DFT results

| formula | space group | system | functional | surface energy [J m⁻²] |
|---|---|---|---|---|
| ZrBaSiO5 | C2/c | (1 3 0) facet, outermost layer 2 O, subsurface O | r2SCAN meta-GGA | 1.1 |